Computed values

[r²SCAN] In-Ga-Zn oxide (amorphous, 3:2:1 metal atomic ratio), O atom (bonded to 1 In and 3 Zn; to 1 In and 2 Zn without the defect; 3.93 Å from the defect) at interstitial H (charge -1; as H on metal; nearest metals In at 1.8 Å, Ga at 2.0 Å, Zn at 2.0 Å, Ga at 2.8 Å and Ga at 3.1 Å) (remark: not checked against measurements; a learned potential made the glass; usually not the lowest form at this charge; without the cell's charged background, about 0.2 eV higher per unit of positive charge; with the core hole its sign may differ): initial-state O 1s core-level binding energy shift relative to the O average in the defect-free film = -0.19 eV, initial-state O 1s core-level shift (CLS) from the same atom's binding energy in the pristine structure = 0.23 eV
[r²SCAN on r²SCAN+rVV10 geometries] clean Ta(110), C atom (in C2H4; bonded to H and C, and to 3 Ta of the surface) of reacted GaEt3 (split into C2H5Ga (on Ta), C2H5 (on Ta), C2H4 (on Ta) and H (on Ta)), at a coverage of 0.81/nm² (remark: other products may be lower): initial-state Bader charge of C (no core hole) = -0.92 e, Bader charge of C with the core hole (hole charge included) = -1.37 e, extra electrons in the adsorbate's Bader volumes with the core hole relative to the ground state (overestimate of charge transfer) = 0.85
[r²SCAN] indium zinc oxide (amorphous, 5 In per 1 Zn), In atom (bonded to 6 O; to 5 O without the defect; 3.21 Å from the defect) at an O vacancy (charge +2; the missing O was bonded to 2 In and 1 Zn; nearest metals Zn at 2.3 Å, In at 2.5 Å, In at 2.9 Å, Zn at 3.2 Å and In at 3.2 Å) (remark: not checked against measurements; a learned potential made the glass; without the cell's charged background, about 0.2 eV higher per unit of positive charge; with the core hole its sign may differ): initial-state In 1s core-level binding energy shift relative to the In average in the defect-free film = 0.35 eV, initial-state In 1s core-level shift (CLS) from the same atom's binding energy in the pristine structure = -0.06 eV
[ωB97M(2) with measured sublimation enthalpies and rev-vdW-DF2's formation energy of the solid] reaction ScI3(g) + 5/4 Si2H6(g) → ScSi(s) + 3/2 SiI2(g) + 15/4 H2(g), per ScI3 consumed (remark: the same calculation in ωB97M-V missed its lab check): enthalpy of reaction at 298 K = 1.98 eV
[r²SCAN on r²SCAN+rVV10 geometries] Ir(111), with a quarter layer of O in fcc hollows (2×2), W atom (bonded to O and 4 Cl, and to O of the surface) of intact adsorbed WOCl4, coverage 0.98 per nm² (remark: partly dissociated, with a bond stretched by over 18%; at best metastable, as a reacted form is lower; a bond of the surface opens): initial-state Bader charge of W (no core hole) = 2.63 e, Bader charge of W with the core hole (hole charge included) = 2.30 e, extra electrons in the adsorbate's Bader volumes with the core hole relative to the ground state (overestimate of charge transfer) = 0.98
[r²SCAN + T-matrix and Boltzmann transport] 4H-carborundum (P6_3mc, #186), rhenium incorporated on the silicon sublattice (Re_Si), hexagonal Si position in the 4H lattice, charge q = +1, 2 unpaired e⁻, free-carrier scattering omitted, defects at 1E20/cm3, directional avg. (remark: this method missed its lab check on dopants that give free carriers; the defect's scattering is probably a little low; leaves out scattering by the defect's spin or reorientation): lattice thermal conductivity (T = 300 K, boundary mean free path Λ_b = 20 nm) = 25.3 W/m·K, lattice thermal conductivity (T = 300 K, boundary mean free path Λ_b = 100 nm) = 52.6 W/m·K, lattice thermal conductivity (T = 300 K, boundary mean free path Λ_b = 1000 nm) = 79.7 W/m·K
[LAK on r²SCAN geometries] gallium zinc oxide (amorphous, 1 Ga per 5 Zn), H atom (neighbours Zn at 1.62 Å (which has 3 O), Zn at 1.73 Å (3 O); nearest O at 2.55 and 2.76 Å) at an O vacancy holding one H (charge 0; as H on metal; the missing O was bonded to 4 Zn; nearest metals Zn at 1.8 Å, Zn at 1.9 Å, Zn at 2.1 Å, Zn at 2.4 Å and Zn at 3.6 Å) (remark: a learned potential made the glass; this form is never the stable one in HSE06): spin-up minus spin-down s-electron count in the atomic PAW sphere = 0.001 electrons
[DFT-LDA] a (001) superlattice of perovskite BaTiO3 and BaZrO3, 2 and 2 cation planes in turn, stress-free, space group Pnc2, pseudocubic axes a ≤ b (remark: the same calculation in r2SCAN+rVV10 missed its lab check; the cell is polar, so this may be a frozen ferroelectric's response): soft phonon frequency for polarization along a = 134 cm-1, soft-mode frequency along the b axis = 134 cm-1, soft-mode frequency (E ∥ c) = 148 cm-1, fractional soft-mode contribution to ε_ion along a = 0.12, relative contribution of the soft mode to the lattice dielectric constant along b = 0.12, soft-mode fraction of the ionic dielectric tensor component ε_ion,cc = 0.28